Simulation summary

- acid hydrolysis of the Si–N bond in the silicon nitride cluster model Si(OH)3-NH2 by H3O⁺ in aqueous solution, no further explicit waters, etchant at 1 mol/L, associative path: LC-ωPBE-D3(BJ)/SMD//B3LYP-D4 (remark: this method missed its lab check; with so few waters the separated reactants lie too high, so the etchant seems too reactive; ωB97M-V's Si-N barriers are far below those from measured etch rates) Gibbs free energy barrier at 25 °C (largest rise from the reactants or any preceding minimum) 76.9 kJ mol⁻¹, log10 k (Eyring, per bond, k in s⁻¹, 25 °C, 1 M etchant) -0.7
- Y–O bond cleavage by F⁻ in the yttrium silicate cluster model Y(OH)2(H2O)-OSi(OH)3 in aqueous solution, 3 further explicit waters, etchant at 1 mol/L, an alternative to the lowest path found, a path on which the metal first binds the new group: r2SCAN-D4/SMD//B3LYP-D4 (remark: this method missed its lab check; the metal has fewer neighbors than in many solids, so may react far more easily than its film; the metal may hold too few waters; ωB97M-V's barriers on metals are below measured ones; forms with a further bridge, which can be much lower, were left out) Gibbs free energy barrier at 25 °C (largest rise from the reactants or any preceding minimum) 34.2 kJ mol⁻¹
- the aqueous cleavage of the Si-O bond of SiH(OH)2-OSiH3 (a cluster model of hydrogen silsesquioxane) by acid hydrolysis with H3O⁺, 3 further explicit waters, etchant at 1 mol/L, associative path: LC-ωPBE-D3(BJ)/SMD//B3LYP-D4 (remark: this method missed its lab check; probably too high, as the hydronium must stay beside the bond) Gibbs free energy barrier at 25 °C (largest rise from the reactants or any preceding minimum) 85.0 kJ mol⁻¹, log10 k (Eyring, per bond, k in s⁻¹, 25 °C, 1 M etchant) -2.1
- H3PO4-assisted hydrolysis of the Si–N bond of Si(NH2)2-NH in the Si(NH2)2NH(SiH2NH) ring (a silicon nitride cluster model) in aqueous solution, 3 further explicit waters, etchant at 1 mol/L, a second alternative to the lowest path found, associative path: ωB97M-V/SMD//B3LYP-D4 (remark: this method missed its lab check; ωB97M-V's Si-N barriers are far below those from measured etch rates) Gibbs free energy barrier at 25 °C (largest rise from the reactants or any preceding minimum) 43.6 kJ mol⁻¹
- OH⁻-mediated In–N bond scission in the InN model cluster In(OH)F(H2O)-NHIn(OH)2(H2O) in water, 3 further explicit waters, etchant at 1 mol/L, hydrolysis: r2SCAN-D4/SMD//B3LYP-D4 (remark: this method missed its lab check; the metal has fewer neighbors than in many solids, so may react far more easily than its film; the metal may hold too few waters; ωB97M-V's barriers on metals are below measured ones; forms with a further bridge, which can be much lower, were left out) Gibbs free energy barrier at 25 °C (largest rise from the reactants or any preceding minimum) 54.1 kJ mol⁻¹, log10 k (Eyring, per bond, k in s⁻¹, 25 °C, 1 M etchant) 3.3
- the aqueous oxidation of the Si-Si bond of Si(OSiH3)(SiH3)2-SiH3 (a cluster model of silicon under its native oxide) by H2O2, 3 further explicit waters, etchant at 1 mol/L, multistep oxidation: PBE0-D3(BJ)/SMD//B3LYP-D4 (remark: this method missed its lab check) Gibbs free energy barrier at 25 °C (largest rise from the reactants or any preceding minimum) 93.7 kJ mol⁻¹, log10 k (Eyring, per bond, k in s⁻¹, 25 °C, 1 M etchant) -3.6
- aqueous cleavage of the Si-H bond of SiH(SiH3)2-H (a cluster model of silicon) by OH⁻ with N(CH3)4⁺, 3 further explicit waters, etchant at 1 mol/L, its parts already together, associative path: ωB97M-V/SMD//B3LYP-D4 (remark: this method missed its lab check; rough, as its top isn't a saddle) Gibbs free energy barrier at 25 °C (largest rise from the reactants or any preceding minimum) 63.2 kJ mol⁻¹, log10 of the pseudo-first-order Eyring rate constant per bond in s⁻¹ at 25 °C and 1 mol/L preassociated etchant 1.7
- attack by OH⁻(aq) on the SiON model cluster Si(NH2)(OH)2-OSiH3 with rupture of the Si–O bond, 3 further explicit waters, etchant at 1 mol/L, associative path: ωB97M-V/SMD//B3LYP-D4 (remark: this method missed its lab check) Gibbs free energy barrier at 25 °C (largest rise from the reactants or any preceding minimum) 43.7 kJ mol⁻¹, log10 k (Eyring, per bond, k in s⁻¹, 25 °C, 1 M etchant) 5.1, log10 of the bimolecular Eyring rate constant per bond (L mol⁻¹ s⁻¹, 25 °C, dilute limit) 6.1
- aqueous cleavage of the Al-N bond of [Al(OH)3-NH2]⁻ (a cluster model of AlN in an alkali) by HF with H3O⁺, 3 further explicit waters, etchant at 1 mol/L, its parts already together, a path on which the metal first binds the new group: ωB97M-V/SMD//B3LYP-D4 (remark: this method missed its lab check; the metal has fewer neighbors than in many solids, so may react far more easily than its film; the metal may hold too few waters; ωB97M-V's barriers on metals are below measured ones) Gibbs free energy barrier at 25 °C (largest rise from the reactants or any preceding minimum) 28.0 kJ mol⁻¹, log10 of the pseudo-first-order Eyring rate constant per bond in s⁻¹ at 25 °C and 1 mol/L preassociated etchant 7.9
- breaking of the Si-Ge bond in a cluster model of SiGe, Si(GeH3)F2-GeH3, on reaction with HF in the aqueous phase, 3 further explicit waters, etchant at 1 mol/L, an alternative to the lowest path found, associative path: ωB97M-V/SMD//B3LYP-D4 (remark: this method missed its lab check; ωB97M-V's barriers for Ge and SiGe are far above those from measured etch rates) Gibbs free energy barrier at 25 °C (largest rise from the reactants or any preceding minimum) 64.2 kJ mol⁻¹
- aqueous-phase H3O⁺-promoted hydrolysis of the Si–O linkage in a Si(NH2)(OH)2-OSiH3 cluster representing silicon oxynitride, 3 further explicit waters, etchant at 1 mol/L, an alternative to the lowest path found, associative path: PBE0-D3(BJ)/SMD//B3LYP-D4 (remark: this method missed its lab check) Gibbs free energy barrier at 25 °C (largest rise from the reactants or any preceding minimum) 43.0 kJ mol⁻¹
- the aqueous cleavage of the Si-H bond of SiH(SiH3)2-H (a cluster model of silicon) by F⁻ with NH4⁺, 3 further explicit waters, etchant at 1 mol/L, its parts already together, associative path: ωB97M-V/SMD//B3LYP-D4 (remark: this method missed its lab check) Gibbs free energy barrier at 25 °C (largest rise from the reactants or any preceding minimum) 100.5 kJ mol⁻¹, log10 of the pseudo-first-order Eyring rate constant per bond in s⁻¹ at 25 °C and 1 mol/L preassociated etchant -4.8
- Si–Ge oxidation reaction between HO2⁻ and the SiHF2–GeH3 molecular cluster model of SiGe in aqueous solution, 3 further explicit waters, etchant at 1 mol/L, multistep oxidation: ωB97M-V/C-PCM//B3LYP-D4 (remark: this method missed its lab check; ωB97M-V's barriers for Ge and SiGe are far above those from measured etch rates) Gibbs free energy barrier at 25 °C (largest rise from the reactants or any preceding minimum) 38.3 kJ mol⁻¹, log10 k (Eyring, per bond, k in s⁻¹, 25 °C, 1 M etchant) 6.1
- reaction Ga(OH)2(H2O)-NHGa(OH)2(H2O) + CH3COOH (aq, Ga-N cleavage, GaN cluster model), 3 further explicit waters, etchant at 1 mol/L, a path on which the metal first binds the new group: ωB97M-V/SMD//B3LYP-D4 (remark: this method missed its lab check; the metal has fewer neighbors than in many solids, so may react far more easily than its film; the metal may hold too few waters; ωB97M-V's barriers on metals are below measured ones; forms with a further bridge, which can be much lower, were left out) Gibbs free energy barrier at 25 °C (largest rise from the reactants or any preceding minimum) 48.1 kJ mol⁻¹, log10 k (Eyring, per bond, k in s⁻¹, 25 °C, 1 M etchant) 4.4
- oxidation of the Ge–Ge bond in the Ge model cluster Ge(GeH3)(OH)2-GeH3 by aqueous HOCl, 3 further explicit waters, etchant at 1 mol/L, multistep oxidation: ωB97M-V/SMD//B3LYP-D4 (remark: this method missed its lab check; B3LYP-D4 and ωB97M-V disagree, so the saddle may be misplaced; ωB97M-V's barriers for Ge and SiGe are far above those from measured etch rates) Gibbs free energy barrier at 25 °C (largest rise from the reactants or any preceding minimum) 103.8 kJ mol⁻¹, log10 k (Eyring, per bond, k in s⁻¹, 25 °C, 1 M etchant) -5.4, log10 of the bimolecular Eyring rate constant per bond (L mol⁻¹ s⁻¹, 25 °C, dilute limit) -5.4
- OH⁻-mediated Si–Ge bond scission in the SiGe model cluster Si(GeH3)3-GeH3 in water, 3 further explicit waters, etchant at 1 mol/L, an alternative to the lowest path found, direct path with no adduct: PBE0-D3(BJ)/SMD//B3LYP-D4 (remark: this method missed its lab check; ωB97M-V's barriers for Ge and SiGe are far above those from measured etch rates) Gibbs free energy barrier at 25 °C (largest rise from the reactants or any preceding minimum) 73.6 kJ mol⁻¹
- aqueous-phase hydrolytic Si–Br bond scission facilitated by HF in the SiH(SiH3)2–Br cluster representing a halogen-etched Si surface, 3 further explicit waters, etchant at 1 mol/L, an alternative to the lowest path found, direct path with no adduct: r2SCAN-D4/SMD//B3LYP-D4 (remark: this method missed its lab check) Gibbs free energy barrier at 25 °C (largest rise from the reactants or any preceding minimum) 41.9 kJ mol⁻¹
- cleavage of the Si-Si bond in the Si model cluster Si(SiH3)2(OH)-SiH3 by HO2⁻ in aqueous solution with retention of the anion's O-O bond, 3 further explicit waters, etchant at 1 mol/L, associative path: ωB97M-V/C-PCM//B3LYP-D4 (remark: this method missed its lab check) Gibbs free energy barrier at 25 °C (largest rise from the reactants or any preceding minimum) 39.2 kJ mol⁻¹, log10 k (Eyring, per bond, k in s⁻¹, 25 °C, 1 M etchant) 5.9
- the aqueous cleavage of the Si-C bond of Si(OH)3-CH2SiH3 (a cluster model of SiC or SiCO) by HF2⁻, 2 further explicit waters, etchant at 1 mol/L, an alternative to the lowest path found, dissociative path: ωB97M-V/SMD//B3LYP-D4 (remark: this method missed its lab check) Gibbs free energy barrier at 25 °C (largest rise from the reactants or any preceding minimum) 176.0 kJ mol⁻¹
- the aqueous cleavage of the Si-O bond of Si(OH)3-OSiH3 (a cluster model of SiO2) by F⁻, 4 further explicit waters, etchant at 1 mol/L, associative path: DLPNO-CCSD(T)/CBS//B3LYP-D4 plus ωB97M-V/SMD solvation (remark: this method missed its lab check) Gibbs free energy barrier at 25 °C (largest rise from the reactants or any preceding minimum) 59.7 kJ mol⁻¹, log10 k (Eyring, per bond, k in s⁻¹, 25 °C, 1 M etchant) 2.3
- HF2⁻ attack on SiCl2(OH)-Cl in water leading to Si–Cl cleavage, 3 further explicit waters, etchant at 1 mol/L, associative path: PBE0-D3(BJ)/SMD//B3LYP-D4 (remark: this method missed its lab check) Gibbs free energy barrier at 25 °C (largest rise from the reactants or any preceding minimum) 36.8 kJ mol⁻¹, log10 k (Eyring, per bond, k in s⁻¹, 25 °C, 1 M etchant) 6.4
- wet-etch step in which aqueous OH⁻ breaks the Si(OH)-Si bond at a Si(111)-like corner of the H-capped Si10 cage, 3 further explicit waters, etchant at 1 mol/L, direct path with no adduct: LC-ωPBE-D3(BJ)/SMD//B3LYP-D4 (remark: this method missed its lab check; a lower path may exist) Gibbs free energy barrier at 25 °C (largest rise from the reactants or any preceding minimum) 87.8 kJ mol⁻¹, log10 k (Eyring, per bond, k in s⁻¹, 25 °C, 1 M etchant) -2.6
- HF2⁻-mediated Si–O bond scission in aqueous Si(OH)3-OSn(OH)3 (a molecular model of tin silicate), 3 further explicit waters, etchant at 1 mol/L, associative path: LC-ωPBE-D3(BJ)/SMD//B3LYP-D4 (remark: this method missed its lab check; the metal has fewer neighbors than in many solids, so may react far more easily than its film; the metal may hold too few waters; forms with a further bridge, which can be much lower, were left out) Gibbs free energy barrier at 25 °C (largest rise from the reactants or any preceding minimum) 45.7 kJ mol⁻¹, log10 k (Eyring, per bond, k in s⁻¹, 25 °C, 1 M etchant) 4.8
- breaking of the Si-O bond in a cluster model of SiO2, Si(OH)2F-OSiH3, on reaction with HF in the aqueous phase, no further explicit waters, etchant at 1 mol/L, an alternative to the lowest path found, associative path: r2SCAN-D4/SMD//B3LYP-D4 (remark: this method missed its lab check; the vibrations don't confirm a saddle) Gibbs free energy barrier at 25 °C (largest rise from the reactants or any preceding minimum) 91.7 kJ mol⁻¹
- Ta-N bond-breaking reaction in wet etching of an oxidized tantalum nitride surface (modeled as the cluster TaO(OH)2-NHTaO(OH)2) by aqueous OH⁻, 3 further explicit waters, etchant at 1 mol/L, hydrolysis: PBE0-D3(BJ)/SMD//B3LYP-D4 (remark: this method missed its lab check; the metal has fewer neighbors than in many solids, so may react far more easily than its film; the metal may hold too few waters; ωB97M-V's barriers on metals are below measured ones; forms with a further bridge, which can be much lower, were left out) Gibbs free energy barrier at 25 °C (largest rise from the reactants or any preceding minimum) 30.6 kJ mol⁻¹, log10 k (Eyring, per bond, k in s⁻¹, 25 °C, 1 M etchant) 7.4
- aqueous oxidation of the Si-As bond of Si(OH)3-AsH2 (a cluster model of arsenic-doped silicon) by HO2⁻, 3 further explicit waters, etchant at 1 mol/L, multistep oxidation: LC-ωPBE-D3(BJ)/SMD//B3LYP-D4 (remark: this method missed its lab check) Gibbs free energy barrier at 25 °C (largest rise from the reactants or any preceding minimum) 60.4 kJ mol⁻¹, log10 k (Eyring, per bond, k in s⁻¹, 25 °C, 1 M etchant) 2.2
- Si-H scission by OH⁻ (aq., SiH2(GeH3)-H cluster for SiGe), 3 further explicit waters, etchant at 1 mol/L, an alternative to the lowest path found, associative path: LC-ωPBE-D3(BJ)/SMD//B3LYP-D4 (remark: this method missed its lab check) Gibbs free energy barrier at 25 °C (largest rise from the reactants or any preceding minimum) 86.5 kJ mol⁻¹
- the aqueous cleavage of the Si-O bond of Si(OH)2-O in the ring Si(OH)2O(SiH2O)4 (a cluster model of SiO2) by HF with H3O⁺, 3 further explicit waters, etchant at 1 mol/L, its parts already together, associative path: PBE0-D3(BJ)/SMD//B3LYP-D4 (remark: this method missed its lab check) Gibbs free energy barrier at 25 °C (largest rise from the reactants or any preceding minimum) 66.2 kJ mol⁻¹, log10 of the pseudo-first-order Eyring rate constant per bond in s⁻¹ at 25 °C and 1 mol/L preassociated etchant 1.2
- hydrolysis of the Si-Si bond in SiH(OH)2-SiH3 (a cluster model of silicon) in aqueous solution, 3 further explicit waters, in pure water, an alternative to the lowest path found, associative path: PBE0-D3(BJ)/SMD//B3LYP-D4 (remark: this method missed its lab check) Gibbs free energy barrier at 25 °C (largest rise from the reactants or any preceding minimum) 94.5 kJ mol⁻¹
- reaction of Si(NHSiH3)2(NH2)-NH2 (SiN cluster model) with liquid water to break the Si-N bond, 3 further explicit waters, in pure water, associative path: PBE0-D3(BJ)/SMD//B3LYP-D4 (remark: this method missed its lab check; ωB97M-V's Si-N barriers are far below those from measured etch rates) Gibbs free energy barrier at 25 °C (largest rise from the reactants or any preceding minimum) 74.7 kJ mol⁻¹, log10 of the reaction rate per bond in 1/s from the Eyring equation for pure water at 25 °C -0.3
- aqueous cleavage of the Si-O bond of Si(OSiH3)2(SiH3)-OSiH3 (a cluster model of silicon's native oxide) by acid hydrolysis with H3O⁺, 3 further explicit waters, etchant at 1 mol/L, associative path: ωB97M-V/C-PCM//B3LYP-D4 (remark: this method missed its lab check; probably too high, as the hydronium must stay beside the bond) Gibbs free energy barrier at 25 °C (largest rise from the reactants or any preceding minimum) 97.2 kJ mol⁻¹, log10 k (Eyring, per bond, k in s⁻¹, 25 °C, 1 M etchant) -4.2
- the aqueous cleavage of the Ge-O bond of GeH3-OH by F⁻, 3 further explicit waters, etchant at 1 mol/L, associative path: DLPNO-CCSD(T)/CBS//B3LYP-D4 plus ωB97M-V/SMD solvation (remark: this method missed its lab check; rough, as its top isn't a saddle) Gibbs free energy barrier at 25 °C (largest rise from the reactants or any preceding minimum) 90.2 kJ mol⁻¹, log10 k (Eyring, per bond, k in s⁻¹, 25 °C, 1 M etchant) -3.0